Q: What does optB88-vdW give for V4TaIr5 in P4/mmm?
A: The theoretical band-gap energy is 0.00 eV.